Calculated properties

HSE06 hybrid DFT gives BaMnSb2 (I4/mmm) (-1.5% [110] uniaxial strain) a net spin moment of 0.00 Bohr magnetons per atom.
DFT (PBE) predicts that YFeCo3C (P6/mmm) has a net spin moment of 0.65 Bohr magnetons per atom.
PBE+U gives GdRhAl (Pnma) a net spin moment of 2.41 Bohr magnetons per atom.
DFT-LDA predicts that Cs4GaVAs4 (I222) has a net spin moment of 0.01 Bohr magnetons per atom.
PBE+U predicts that Rb3Co2F7 (Fmm2) has a net spin moment of 0.50 Bohr magnetons per atom.
DFT (PBEsol) predicts that CdMnS2 (C2/m) ((001) plane strained biaxially by +3%) has a net spin moment of 0.00 Bohr magnetons per atom.
r2SCAN meta-GGA gives SrCr3Fe4O12 (Im-3) a net spin moment of 0.50 Bohr magnetons per atom.
DFT (PBEsol) predicts that diiron trioxide (Fe2O3) (R-3c) ((0001) plane strained biaxially by -1.5%) has a net spin moment of 0.40 Bohr magnetons per atom. Experimentally, unstrained Fe2O3 (phase not stated) has a saturation moment per atom of 0.48 μB (saturation moment at 0 K, printed per Fe atom, ferromagnetic form).
HSEsol gives MgMnTe2 (Pmn21) (remark: not the ground state) a net spin moment of 1.25 Bohr magnetons per atom.
DFT-LDA gives Fe4Mn (R-3m) (pressure: 4.5 GPa) a net spin moment of 0.00 Bohr magnetons per atom.
r2SCAN meta-GGA gives NaAlMnO4 (P6_222) a net spin moment of 0.43 Bohr magnetons per atom.
LAK gives MnFeCo3Ni3 (Pmm2) (keeping the MnFePd3Ni3 lattice) a net spin moment of 1.86 Bohr magnetons per atom.